Calculated properties

clean rutile GeO2 (110) surface, ordered monolayer of the thiol C6H6S (R-SH → RS* + H*, R = phenyl, H* on a surface anion), 1-molecule cell, 2.8 molecules/nm² / optB88-vdW on rev-vdW-DF2 geometries (remark: this kind of calculation missed its lab check; sensitive to the slab's thickness; such changes were mostly too negative) / ΔΦ (vacuum level shift, no band bending) -1.68 eV
α-aluminum oxide in R-3c, No. 167, carbon atom occupying an oxygen lattice site adjacent to a silicon atom occupying an aluminum lattice site, +2 charge state, S = 1/2, symmetry close to C1 / DD-PBE0 on HSE06 geometries / N↑ − N↓ summed over all Al atoms 0.09 electrons / N↑ − N↓ summed over all C atoms 0.70 electrons / N↑ − N↓ summed over all O atoms 0.21 electrons / N↑ − N↓ summed over all Si atoms 0.00 electrons